Q: What does DFT-PBEsol give for monoclinic AlGaO3 in C2/m?
A: The energy of mixing from Al2O3 and Ga2O3 in the C2/m structure is -15.52 meV/atom.